First-principles data

- InAlBSb₃ (P3m1, no. 156): PBEsol elastic constant C33 132.1 GPa, elastic constant C44 25.17 GPa, Poisson's ratio (Hill average) 0.289, Vickers hardness (empirical estimate) 4.142 GPa, longitudinal speed of sound in a polycrystal 4.172 km/s, transverse speed of sound in a polycrystal 2.271 km/s
- ScAl5N6 (P31m): r²SCAN elastic constant C33 306.6 GPa, elastic constant C44 111.9 GPa, Poisson's ratio (Hill average) 0.271, longitudinal speed of sound in a polycrystal 10.14 km/s, transverse speed of sound in a polycrystal 5.688 km/s, elastic Debye temperature 848.0 K
- NbWTiC₃ (P3m1, no. 156): PBEsol elastic constant C33 310.8 GPa, elastic constant C44 58.48 GPa, Poisson's ratio (Hill average) 0.372, longitudinal speed of sound in a polycrystal 6.255 km/s, transverse speed of sound in a polycrystal 2.828 km/s, elastic Debye temperature 402.8 K
- YRhNiB2C (I-4m2): PBEsol elastic constant C33 343.2 GPa, elastic constant C44 55.97 GPa, Drude plasma energy (mean over directions) 3.705 eV, Drude plasma energy (in the basal plane) 3.506 eV, Drude plasma energy (along c) 4.074 eV, resistivity times mean free path, ρλ (mean over directions) 20.41 10⁻¹⁶ Ω m²
- Sr₄ZnMg (P4/mmm, no. 123): PBEsol elastic constant C33 26.98 GPa, elastic constant C44 14.89 GPa, Poisson's ratio (Hill average) 0.223, longitudinal speed of sound in a polycrystal 3.295 km/s, transverse speed of sound in a polycrystal 1.967 km/s, elastic Debye temperature 192.9 K
- HfWSe₂Te₂ (P6̄m2, no. 187): rVV10 elastic constant C33 54.80 GPa, elastic constant C44 9.81 GPa, Poisson's ratio (Hill average) 0.372
- HgZnSSe (P6₃mc, no. 186): LDA elastic constant C33 115.1 GPa, elastic constant C44 13.85 GPa, Poisson's ratio (Hill average) 0.389, longitudinal speed of sound in a polycrystal 3.717 km/s, transverse speed of sound in a polycrystal 1.588 km/s, elastic Debye temperature 186.6 K
- MgTi₂B₆ (P6/mmm, no. 191): PBEsol elastic constant C33 418.1 GPa, elastic constant C44 197.9 GPa, Poisson's ratio (Hill average) 0.130, longitudinal speed of sound in a polycrystal 11.46 km/s, transverse speed of sound in a polycrystal 7.474 km/s, elastic Debye temperature 1188 K
- MgAu₂Se₄ (I4₁/a, no. 88): PBEsol elastic constant C33 122.1 GPa, elastic constant C44 23.53 GPa, Poisson's ratio (Hill average) 0.333, longitudinal speed of sound in a polycrystal 3.397 km/s, transverse speed of sound in a polycrystal 1.701 km/s, elastic Debye temperature 203.8 K
- BaCaCu₂Si₂ (P3̄m1, no. 164): PBEsol elastic constant C33 78.31 GPa, elastic constant C44 31.97 GPa, Drude plasma energy (mean over directions) 4.769 eV, Drude plasma energy (in the basal plane) 5.542 eV, Drude plasma energy (along c) 2.606 eV, resistivity times mean free path, ρλ (mean over directions) 12.46 10⁻¹⁶ Ω m²
- TaZnBi (I4/mmm): PBEsol elastic constant C33 105.0 GPa, elastic constant C44 40.89 GPa, Poisson's ratio (Hill average) 0.322, longitudinal speed of sound in a polycrystal 3.317 km/s, transverse speed of sound in a polycrystal 1.699 km/s, elastic Debye temperature 207.6 K
- CaCuRuGe₂ (I4̄m2, no. 119): PBEsol elastic constant C33 151.3 GPa, elastic constant C44 56.70 GPa, Drude plasma energy (mean over directions) 3.915 eV, Drude plasma energy (in the basal plane) 4.117 eV, Drude plasma energy (along c) 3.475 eV, resistivity times mean free path, ρλ (mean over directions) 13.87 10⁻¹⁶ Ω m²
- Ga3Al3Sb4As2 (P3m1): PBEsol elastic constant C33 115.3 GPa, elastic constant C44 29.02 GPa, Poisson's ratio (Hill average) 0.260, Vickers hardness (empirical estimate) 4.988 GPa, longitudinal speed of sound in a polycrystal 4.603 km/s, transverse speed of sound in a polycrystal 2.622 km/s
- CaRuRhAs2 (I-4m2): optB88-vdW elastic constant C33 62.42 GPa, elastic constant C44 9.90 GPa, Poisson's ratio (Hill average) 0.349, longitudinal speed of sound in a polycrystal 3.986 km/s, transverse speed of sound in a polycrystal 1.917 km/s, elastic Debye temperature 241.4 K
- HfTaNi6 (P-6m2): PBEsol elastic constant C33 400.9 GPa, elastic constant C44 69.18 GPa, Poisson's ratio (Hill average) 0.316, longitudinal speed of sound in a polycrystal 5.377 km/s, transverse speed of sound in a polycrystal 2.788 km/s, elastic Debye temperature 404.2 K
- SnCdZnO₃ (P3̄m1, no. 164): PBEsol elastic constant C33 227.4 GPa, elastic constant C44 41.09 GPa, Poisson's ratio (Hill average) 0.390, longitudinal speed of sound in a polycrystal 4.934 km/s, transverse speed of sound in a polycrystal 2.097 km/s, elastic Debye temperature 302.3 K
- Sr2AgP (R-3m): PBEsol elastic constant C33 33.02 GPa, elastic constant C44 20.10 GPa, Poisson's ratio (Hill average) 0.264, longitudinal speed of sound in a polycrystal 3.512 km/s, transverse speed of sound in a polycrystal 1.990 km/s, elastic Debye temperature 208.2 K
- MgRh₂NiC (P4/mmm, no. 123): HISS elastic constant C33 353.2 GPa, elastic constant C44 84.72 GPa, Poisson's ratio (Hill average) 0.294, longitudinal speed of sound in a polycrystal 6.657 km/s, transverse speed of sound in a polycrystal 3.593 km/s, elastic Debye temperature 521.4 K
- Sc₂ZrZn₃ (P4/mmm, no. 123): PBEsol elastic constant C33 123.2 GPa, elastic constant C44 76.16 GPa, Drude plasma energy (mean over directions) 3.127 eV, Drude plasma energy (in the basal plane) 3.292 eV, Drude plasma energy (along c) 2.768 eV, resistivity times mean free path, ρλ (mean over directions) 15.74 10⁻¹⁶ Ω m²
- Ta2ZrTiN4 (P3m1): PBEsol elastic constant C33 613.8 GPa, elastic constant C44 126.2 GPa, Poisson's ratio (Hill average) 0.272, longitudinal speed of sound in a polycrystal 6.993 km/s, transverse speed of sound in a polycrystal 3.911 km/s, elastic Debye temperature 592.5 K
- LiCd₂InTe₄ (I4̄2m, no. 121): optB88-vdW elastic constant C33 42.45 GPa, elastic constant C44 17.55 GPa, Poisson's ratio (Hill average) 0.325, longitudinal speed of sound in a polycrystal 3.062 km/s, transverse speed of sound in a polycrystal 1.559 km/s, elastic Debye temperature 158.9 K
- SrRhSn (P4/nmm, no. 129): HSE06 elastic constant C33 61.21 GPa, elastic constant C44 24.20 GPa, Poisson's ratio (Hill average) 0.248, longitudinal speed of sound in a polycrystal 3.784 km/s, transverse speed of sound in a polycrystal 2.191 km/s, elastic Debye temperature 245.1 K
- Ag₂ZnCl₄ (I4̄, no. 82): PBEsol elastic constant C33 12.42 GPa, elastic constant C44 4.11 GPa, Poisson's ratio (Hill average) 0.351, longitudinal speed of sound in a polycrystal 2.127 km/s, transverse speed of sound in a polycrystal 1.018 km/s, elastic Debye temperature 116.8 K
- Ta3C2 (R-3c): PBEsol elastic constant C33 492.2 GPa, elastic constant C44 161.3 GPa, Poisson's ratio (Hill average) 0.280, longitudinal speed of sound in a polycrystal 5.810 km/s, transverse speed of sound in a polycrystal 3.210 km/s, elastic Debye temperature 457.6 K